First-principles data

polar orthorhombic (Pca21) ZrO2 with Sr on 3.12% of the cation sites and W on 3.12% of the cation sites, stress-free, one quasi-random Zr30SrWO64 cell, single domain, axis 1 the long one and 3 along the polarization as counted from fluorite by DFT (LDA) (remark: not checked against measurements) => stiffness tensor element c<sub>11</sub> 373 GPa, stiffness tensor element c<sub>22</sub> 378 GPa, stiffness tensor element c<sub>33</sub> 351 GPa, stiffness tensor element c<sub>23</sub> 130 GPa, stiffness tensor element c<sub>13</sub> 120 GPa, stiffness tensor element c<sub>12</sub> 155 GPa
polar o-Hf<sub>0.5</sub>Zr<sub>0.5</sub>O<sub>2</sub> with 12.5% of the cations replaced by Ga and 3.12% of the O sites left vacant as compensation, film orientation (001), biaxial strain 0%, alloy model: one Hf<sub>14</sub>Zr<sub>14</sub>Ga<sub>4</sub>O<sub>62</sub> SQS, domain state: single, tensor axes: 1 = long axis, 3 = P direction from the fluorite reference by r2SCAN+rVV10 (remark: not checked against measurements) => stiffness tensor element c<sub>11</sub> 319 GPa, stiffness tensor element c<sub>22</sub> 367 GPa, stiffness tensor element c<sub>33</sub> 372 GPa, stiffness tensor element c<sub>23</sub> 128 GPa, stiffness tensor element c<sub>13</sub> 97 GPa, stiffness tensor element c<sub>12</sub> 125 GPa
ferroelectric Pca21-phase ZrO<sub>2</sub> with uncompensated V_O (1.56% of O sites), epitaxial (001) film, -2% in-plane biaxial strain, Zr<sub>32</sub>O<sub>63</sub> supercell, single domain, 1 = long axis, 3 = direction of P with fluorite as reference by DFT (r2SCAN) (remark: not checked against measurements) => stiffness tensor element c<sub>11</sub> 429 GPa, stiffness tensor element c<sub>22</sub> 388 GPa, stiffness tensor element c<sub>33</sub> 394 GPa, stiffness tensor element c<sub>23</sub> 142 GPa, stiffness tensor element c<sub>13</sub> 131 GPa, stiffness tensor element c<sub>12</sub> 190 GPa
polar orthorhombic (Pca21) Hf0.5Zr0.5O2 with Mg on 6.25% of the cation sites and compensating vacancies on 3.12% of the O sites, (001) film at -2% biaxial strain, one quasi-random Hf15Zr15Mg2O62 cell, single domain, axis 1 the long one and 3 along the polarization as counted from fluorite by DFT (LDA) (remark: not checked against measurements) => stiffness tensor element c<sub>11</sub> 380 GPa, stiffness tensor element c<sub>22</sub> 409 GPa, stiffness tensor element c<sub>33</sub> 423 GPa, stiffness tensor element c<sub>23</sub> 162 GPa, stiffness tensor element c<sub>13</sub> 122 GPa, stiffness tensor element c<sub>12</sub> 201 GPa
wurtzite GaN with compensating vacancies on 4.17% of the cation sites and compensating vacancies on 4.17% of the N sites, stress-free, Ga46N46 cell, single domain by r2SCAN+rVV10 => stiffness tensor element c<sub>11</sub> 312 GPa, stiffness tensor element c<sub>12</sub> 118 GPa, stiffness tensor element c<sub>13</sub> 84 GPa, stiffness tensor element c<sub>33</sub> 330 GPa, stiffness tensor element c<sub>44</sub> 77 GPa
wurtzite GaN with Sc on 50% of the cation sites, (0001) film at -2% biaxial strain, one quasi-random Ga24Sc24N48 cell, single domain by DFT (LDA) (remark: not checked against measurements) => stiffness tensor element c<sub>11</sub> 277 GPa, stiffness tensor element c<sub>12</sub> 162 GPa, stiffness tensor element c<sub>13</sub> 141 GPa, stiffness tensor element c<sub>33</sub> 192 GPa, stiffness tensor element c<sub>44</sub> 68 GPa
polar o-ZrO<sub>2</sub> with 6.25% of the cations replaced by Y and 1.56% of the O sites left vacant as compensation, film orientation (111), biaxial strain -3%, alloy model: one Zr<sub>30</sub>Y<sub>2</sub>O<sub>63</sub> SQS, domain state: single, tensor axes: 1 = long axis, 3 = P direction from the fluorite reference by r2SCAN+rVV10 (remark: not checked against measurements) => stiffness tensor element c<sub>11</sub> 405 GPa, stiffness tensor element c<sub>22</sub> 390 GPa, stiffness tensor element c<sub>33</sub> 373 GPa, stiffness tensor element c<sub>23</sub> 131 GPa, stiffness tensor element c<sub>13</sub> 154 GPa, stiffness tensor element c<sub>12</sub> 189 GPa
Ti-alloyed polar Pca2₁ HfO<sub>2</sub> with Ti on 6.25% of cation sites, film orientation (111), biaxial strain +2%, alloy model: one Hf<sub>30</sub>Ti<sub>2</sub>O<sub>64</sub> SQS, domain state: single, tensor axes: 1 = long axis, 3 = P direction from the fluorite reference by r2SCAN+rVV10 (remark: not checked against measurements) => stiffness tensor element c<sub>11</sub> 251 GPa, stiffness tensor element c<sub>22</sub> 377 GPa, stiffness tensor element c<sub>33</sub> 380 GPa, stiffness tensor element c<sub>23</sub> 107 GPa, stiffness tensor element c<sub>13</sub> 53 GPa, stiffness tensor element c<sub>12</sub> 80 GPa